indium antimonide in P3m1, substitutional As on the In site, 1 in 18; SOGGA; substitution energy E_sub 1.20 eV
Pb6SSe3Te2 in Pmm2, substitutional Au on the Pb site (site 1 of 6), 1 in 24; r2SCAN (remark: doubtful); substitution energy E_sub 1.88 eV
MgPbSnS3 in P3m1, Ag substituting for Sn (site 1 of 2), 1 in 8; r2SCAN+rVV10+SOC; substitution energy E_sub 0.30 eV
Ru4Zn2GaGe in P4/mmm, substitutional Si on the Ge site, 1 in 4; PBEsol; substitution energy E_sub -0.83 eV
ordered Ga0.875Al0.125As in Fmm2, substitutional Zn on the Ga site (site 2 of 3), 1 in 14; PET-OMAD-S (machine-learned potential); substitution energy E_sub 0.51 eV
CaSnF6 in Fm-3m, substitutional Ga on the Sn site, 1 in 4; BEEF-vdW (remark: doubtful: it includes the strain energy of another functional's geometry); substitution energy E_sub 3.03 eV
Ti6ZnGa in Pm-3, substitutional Ge on the Ga site, 1 in 4; r2SCAN+SOC; substitution energy E_sub -0.39 eV
ScInF4 in P-1, substitutional Ga on the Sc site, 1 in 6; PBEsol (remark: doubtful: it relaxed to a cell whose proportions differ from the given one's by over 8%); substitution energy E_sub 5.20 eV
Fe2O3 in R-3c, Sb substituting for Fe, 1 in 16; PBEsol (remark: doubtful: the cells may be in different spin or electronic states, so their differences needn't come from the stated change); substitution energy E_sub 2.32 eV
CaNiCN in P4/nmm, O substituting for N, 1 in 8; PBEsol; substitution energy E_sub -1.95 eV
Ti3GeO8 in P-4m2, substitutional Nb on the Ti site (site 1 of 2), 1 in 12; SevenNet-0 (machine-learned potential); substitution energy E_sub 1.54 eV
Cd4ZnSTe4 in Cm, Br substituting for Te (site 2 of 4), 1 in 12; r2SCAN+SOC (remark: doubtful: it includes the strain energy of another functional's geometry); substitution energy E_sub 0.50 eV
BaMgF4 in Cmcm, Au substituting for Mg, 1 in 4; PBEsol; substitution energy E_sub 8.89 eV
Mn2Co4AlGe in R-3m, Mo substituting for Mn, 1 in 8; PBEsol; substitution energy E_sub 0.66 eV
InGa3Al2As6 in C2, substitutional Zn on the Ga site (site 1 of 2), 1 in 12; rev-vdW-DF2 (remark: doubtful: it includes the strain energy of another functional's geometry); substitution energy E_sub 0.60 eV
Ta3Zn2N in P4132, substitutional Hf on the Ta site, 1 in 12; PET-OMAD-S (machine-learned potential); substitution energy E_sub -0.33 eV